DFT results

compound  symmetry  functional  calculated band gap [eV]
trigonal C2Mo3N3Ta2  P3m1  HSE06  0.00